Task: estimate the r²SCAN result for Sr2LaZn6 in P6/mmm.
Answer: volume 24 Å³/atom